First-principles data

Hf2 N4 Sc3 (#166), uniaxial strain ∥ [0001]: +1%, transverse dimensions constant; r2SCAN+D3(BJ)-ATM; electronic density of states near the Fermi level (within about 0.2 eV): 0.314 states/eV per atom; ΔE vs. the undeformed cell: 1.331 meV/atom; uniaxial normal stress (compression negative): 3.198 GPa
MgSiO3 post-perovskite (#63), uniaxial strain ∥ [100]: +2.4%; DD-RSH-CAM; calculated lowest direct bandgap: 8.635 eV; vs expt.: unstrained MgSiO3 (enstatite, Pbca): band gap = 8.8 eV (300 K, normal-incidence specular reflectance)
CoPdO3 (R3c), R3 order with 100% unlike pairs; GGA-PBEsol; electronic density of states near the Fermi level (within about 0.4 eV): 0.615 states/eV per atom; configurational energy (R-3 ordering taken as zero): 35.68 meV/atom
Ag3 Al1 B8 (#191); r2SCAN meta-GGA; cell volume per atom: 10.1 Å3/atom
ordered In0.125Ga0.375Al0.5N (#160); GGA-PBEsol; direction-averaged hole mass m_h (harmonic mean): 0.740 m_e
Fe3Co2Mn (P-3m1); MACE-MPA-0 (machine-learned potential); bulk elastic modulus: 167 GPa
La2 O6 Pb1 Zn1 (#148); HSE06 hybrid DFT; ρ_calc: 7.849 g/cc; average distance from each atom to its closest neighbor: 2.158 Å; length of lattice vector a: 5.850 Å; c: 13.84 Å; mean distance d_avg of the 6 nearest atoms from the Zn site: 2.106 Å
Au6 Lu1 Y1 (#25), uniaxial strain ∥ [001]: -0.75%; HSE06 hybrid DFT; electronic density of states near the Fermi level (within about 0.2 eV): 0.299 states/eV per atom; ΔE vs. the undeformed cell: 0.334 meV/atom; uniaxial normal stress (compression negative): -0.913 GPa